DFT results

rutile GeO2 [P42/mnm], vacancy of O, charge +2, atom: O with 3 Ge at 1.82 to 2.14 Å, 2.2 Å from the defect
functional: HSE06 ΔSCF on r2SCAN geometries
remark: such values missed their lab check
O 1s core-level shift (CLS) referenced to the ideal bulk crystal: 1.21 eV

bare TiN (100) substrate, O atom (bonded to C, and to Ti of the surface; accepting an H bond from O) of intact adsorbed acetylacetone (enol), coverage = 0.86/nm2
functional: RPBE ΔSCF on r2SCAN+rVV10 geometries
remark: not checked against measurements
core-level O 1s binding-energy shift (relative to O bonded to C in gaseous Hacac, after adding the adsorbate-free surface's work function): -3.22 eV

α-cristobalite-type SiO2(101) with 4.9 CH3/nm² attached to surface silicon atoms, O atom (in CO2; bonded to C) of reacted CO2 (turned into C2H3O2 (with CH3 from the slab, on Si)), coverage = 0.61/nm2
functional: PBEsol ΔSCF on r2SCAN+rVV10 geometries
remark: not checked against measurements; other products may be lower
O 1s binding energy minus that of O bonded to C in gaseous CO2: -4.40 eV

a-In–Ga–Zn–O with cation ratio In:Ga:Zn = 1:1:2, O atom (neighbours Zn at 1.96 Å (which has 4 O), Zn at 2.07 Å (4 O), In at 2.08 Å (5 O), In at 2.15 Å (5 O); 2.89 Å from the defect) at interstitial H (charge -1; as H on metal; nearest metals Ga at 1.6 Å, Zn at 2.1 Å, Zn at 3.0 Å, In at 3.2 Å and Zn at 3.3 Å)
functional: HSE06 ΔSCF on r2SCAN geometries
remark: not checked against measurements; a learned potential made the glass; usually not the lowest form at this charge; includes a lasting rearrangement of the glass; without the cell's charged background, about 0.2 eV higher per unit of positive charge
core-electron binding energy shift ΔCEBE of O 1s from the O mean in the defect-free film: 0.10 eV

a-In–Ga–Zn–O with cation ratio In:Ga:Zn = 1:2:1, O atom (neighbours Ga at 1.84 Å (which has 4 O), Ga at 1.85 Å (4 O), Zn at 1.99 Å (4 O)), sample 1, generated by quenching, no defect introduced
functional: r2SCAN ΔSCF
remark: not checked against measurements; a learned potential made the glass
core-electron binding energy shift ΔCEBE of O 1s from the O mean in the defect-free film: 0.23 eV

TiN(001)/m-HfO2(010)/TiN(001) stack with 7.5 extra O atoms per nm², O atom (bonded to 2 Ti at 1.76 to 2.13 Å and 1 Hf at 2.09 Å; 3.1 Å from the defect's centre; 2.0 Å into the monoclinic HfO2(010) from the electrode's outer plane) at Si on Hf's site (3.4 Å into the monoclinic HfO2(010) from the electrode's outer plane) in a stack
functional: LAK ΔSCF on r2SCAN geometries
remark: atoms' shifts narrowly missed their lab check; one small model of the interface; the shift's zero is unsure by a few tenths of an eV
O 1s binding energy minus its mean over atoms 3 to 5.5 Å from the metal in monoclinic HfO2(010) without the defect: -0.85 eV

InGaZnO4 in the amorphous phase, O atom (neighbours Ga at 1.82 Å (which has 4 O), Zn at 1.91 Å (4 O), Zn at 2.01 Å (4 O); 3.04 Å from the defect) at an O vacancy holding one H (charge +1; as H on metal; the missing O was bonded to 1 Ga and 3 Zn; nearest metals Zn at 1.8 Å, Zn at 1.9 Å, Zn at 2.6 Å, Ga at 3.0 Å and In at 3.4 Å)
functional: HSE06 ΔSCF on r2SCAN geometries
remark: not checked against measurements; a learned potential made the glass; without the cell's charged background, about 0.2 eV higher per unit of positive charge
core-electron binding energy shift ΔCEBE of O 1s from the O mean in the defect-free film: -0.46 eV

clean Cu(111), O atom (bonded to 3 Cu of the surface) of reacted HO2 (split into OH (on Cu) and O (on Cu)), coverage = 1.14/nm2
functional: RPBE ΔSCF on r2SCAN+rVV10 geometries
remark: not checked against measurements; other products may be lower
ΔEB(O 1s) relative to O bound to 2 H in H2O(g), with the adsorbate-free work function φ added to the Fermi-referenced EB: -6.50 eV

Si0.5Ge0.5(100)-(2×1) slab whose dimer atoms each carry one H, O atom (in C4H12HfO4; bonded to C and Hf, and to Si of the surface) of reacted Hf(OMe)4 (inserted into a surface Ge-Si bond), coverage = 0.82/nm2
functional: PBEsol ΔSCF on r2SCAN+rVV10 geometries
remark: not checked against measurements; one random arrangement of the alloy; other products may be lower
O 1s core-level shift (CLS) from the O with bonded neighbors C and Hf in an isolated Hf(OMe)4 molecule: 0.67 eV

monoclinic HfO2 [P21/c], Sn on Hf's site next to interstitial F, charge -1, atom: O with 2 Hf at 2.04 to 2.05 Å and 1 Sn at 2.15 Å, 2.2 Å from the defect
functional: r2SCAN ΔSCF
remark: such values missed their lab check
O 1s binding energy shift with respect to the corresponding site in the pristine bulk: -0.35 eV
O 1s binding energy minus its site-averaged value in the defect-free lattice: -0.59 eV
initial-state O 1s binding-energy shift with respect to the corresponding site in the pristine crystal: -0.31 eV
screening contribution to the O 1s binding-energy shift with respect to the corresponding site in the pristine crystal: -0.04 eV

monoclinic ZrO2(-111) hydroxylated to 4.5 bridged OH groups/nm², O atom (in ClMoO2; bonded to Mo, and to Zr of the surface; one of 2 alike) of the adsorbed product of the step O-H* + MoO2Cl2 → O-MoO2Cl* + HCl, coverage = 0.75/nm2
functional: PBEsol ΔSCF on r2SCAN+rVV10 geometries
remark: not checked against measurements; the product may have lower forms
O 1s binding energy minus that of O bonded to Mo in gaseous MoO2Cl2: -2.91 eV

wurtzite ZnO [P63mc], Li on Zn's site, charge -1, atom: O with 3 Zn at 1.92 to 1.93 Å and 1 Li at 1.98 Å, 2.0 Å from the defect
functional: HSE06 ΔSCF on r2SCAN geometries
remark: such values missed their lab check
O 1s core-level shift (CLS) referenced to the ideal bulk crystal: -1.01 eV

corundum (Al2O3), As substitutional on Al, charge -2, atom: O with 3 Al at 1.82 to 1.91 Å and 1 As at 2.00 Å, 2.0 Å from the defect
functional: PBEsol ΔSCF on r2SCAN geometries
remark: such values missed their lab check
O 1s core-level shift (CLS) referenced to the ideal bulk crystal: -1.28 eV

ordered Hf0.5Zr0.5O2 [Pc], H-O pair (H(i)–O(i)), polar orthorhombic phase, Hf and Zr in alternate (001) planes, charge -1, on the O site with 2 Hf at 2.04 to 2.14 Å and 1 Zr at 2.17 Å, atom: O with 2 Hf at 2.05 to 2.07 Å, 1 Zr at 2.18 Å and 5 O at 2.35 to 2.65 Å, part of the defect
functional: HSE06 ΔSCF on r2SCAN geometries
remark: such values missed their lab check
O 1s binding energy minus its site-averaged value in the defect-free lattice: -0.94 eV

a-In–Ga–Zn–O with cation ratio In:Ga:Zn = 1:3:6, O atom (neighbours Zn at 1.86 Å (which has 3 O), Zn at 1.90 Å (4 O), Zn at 1.94 Å (4 O); 2.72 Å from the defect) at an O vacancy holding one H (charge -1; as H on metal; the missing O was bonded to 1 In, 1 Ga and 1 Zn; nearest metals Ga at 2.1 Å, Zn at 2.3 Å, Zn at 3.1 Å, In at 3.4 Å and Zn at 3.5 Å)
functional: r2SCAN ΔSCF
remark: not checked against measurements; a learned potential made the glass; it may ionize in a larger cell; metals trap two of the electrons, and in HSE06 such forms are almost never as stable as charge +1; without the cell's charged background, about 0.2 eV higher per unit of positive charge
core-electron binding energy shift ΔCEBE of O 1s from the O mean in the defect-free film: -0.19 eV

amorphous indium-zinc oxide (2:1 In:Zn), O atom (of those within 4 Å) whose 1s level changes most at an O vacancy (charge +2)
functional: LAK ΔSCF on r2SCAN geometries
remark: not checked against measurements; a learned potential made the glass; without the cell's charged background, about 0.2 eV higher per unit of positive charge; some sites include a lasting rearrangement of the glass
O 1s core-level shift (CLS) averaged over 8 sites and referenced to the mean O binding energy in the defect-free film: 0.42 eV
O 1s BE shift vs. the defect-free film's O mean (lowest of 8 sites): 0.05 eV
O 1s BE shift vs. the defect-free film's O mean (highest of 8 sites): 1.08 eV
relative O 1s binding energy (O mean in the defect-free film set to zero), mean across the 3 sites with 3 In + 1 Zn coordination: 0.32 eV
ΔEB(O 1s) relative to the O average in the defect-free film (mean of the 3 sites coordinated to 4 In): 0.65 eV